Calculated properties

CsRbCu2H4 (space group F-43m) was studied in r2SCAN meta-GGA, where its V/N equals 15.4 Å³/atom.
Within r2SCAN meta-GGA, Sc₄Hf₂TlIn intermetallic (space group P4/mmm) ((001) plane strained biaxially by +1.5%) is found to have an out-of-plane strain ε⊥ for the (001) orientation of -2.180 %.